the (100) Ra2TeF2 surface (I4/mmm) (thickness t = 8.9 Å) was studied in r2SCAN, where its E_surf equals 0.71 J/m2.